DFT results

[GGA-PBEsol] Li6Ba2Au (P4mm), compare: mixture: volume in PBEsol = 27.73 Å³ per atom, formation energy in PBEsol = -0.132 eV per atom
[r2SCAN+rVV10] Ag3SBr4Cl (Cm), no spin: density = 5.03 g/cm³, cohesive energy = 2.49 eV/atom
[r²SCAN] NaMo2S4 (Pnnm): ratio of the second-greatest to the greatest of the three principal plasma energies = 0.97, mean ε2 of the transitions between bands from 800 to 2500 nm = 4.2, mean absorption of a small sphere in water from 700 to 1350 nm = 3.4 μm² per μm³, mean absorption of a small sphere in water from 400 to 700 nm = 4.4 μm² per μm³
[r²SCAN] LiBH4 (F-43m): calculated band gap = 7.2 eV
[r2SCAN+rVV10] InGaTe5 (I-4): magnetic moment = 0.0 μB/atom
[r2SCAN+D4] VO(OH)2 (Cmcm): formation energy = -1.8 eV/atom
[HSE] NaI3Br3 (Cm): calculated band gap = 1.6 eV
[r²SCAN] Ba2TiO4 (Fmm2): static dielectric constant = 44
[r²SCAN] Ti2WGe2 (Immm): formation energy = -0.3 eV/atom
[r²SCAN] LuPaO4 (P4/mmm): volume = 13 Å³/atom
[r2SCAN+rVV10] Cd2As3I (C2/c): magnetic moment = 0.0 μB/atom
[r²SCAN] Zn3WN4 (P63mc): magnetic moment = 0.0 μB/atom